Calculated properties

Formula; Method; Remark; Migration activation energy of Ag monovacancies along [1-10] [eV]; Migration activation energy of Ag monovacancies along [11-4] [eV]; E_m(Ag_i) along [1-10], self-interstitial [eV]
Ag self-diffusion along the Σ9 (221)[1-10] symmetric tilt grain boundary in fcc Ag; PBEsol; the same calculation in r2SCAN missed its lab check; 0.20; 0.20; 0.36